Computed values

When polar orthorhombic (Pca21) ZrO2 with Ga on 12.5% of the cation sites and compensating vacancies on 3.12% of the O sites (clamped to the polar phase's (111) plane at 0% biaxial strain, in its own lowest orientation, one quasi-random Zr28Ga4O62 cell) is calculated with r2SCAN+rVV10 (remark: the best-oriented polar phase is strongly distorted), the average QTAIM atomic charge of Ga is 2.00 e, the average QTAIM atomic charge of Zr is 2.68 e and the average QTAIM atomic charge of O is -1.34 e.
We ran r2SCAN+rVV10 on flat-constrained layered hexagonal GaN with 4.17% P substitution on the anion sublattice (stress-free, Ga48P2N46 cell) and found that its average QTAIM atomic charge of Ga is 1.67 e, its average QTAIM atomic charge of N is -1.69 e and its average QTAIM atomic charge of P is -1.16 e.
When (Sr, Sn) co-doped layered hexagonal GaN with 12.5% Sr and 12.5% Sn on the cation sites, layers held flat (stress-free, one quasi-random Ga36Sr6Sn6N48 cell) is calculated with r2SCAN+rVV10, the average QTAIM atomic charge of Ga is 1.65 e, the average QTAIM atomic charge of Sn is 2.09 e, the average QTAIM atomic charge of Sr is 1.43 e and the average QTAIM atomic charge of N is -1.68 e.
When rock salt-type GaN:Cr (16.7% of cations) (stress-free, one quasi-random Ga40Cr8N48 cell) is calculated with r2SCAN+rVV10 (remark: an electronic state is unsure), the average QTAIM atomic charge of Ga is 1.76 e, the average QTAIM atomic charge of Cr is 1.63 e and the average QTAIM atomic charge of N is -1.74 e.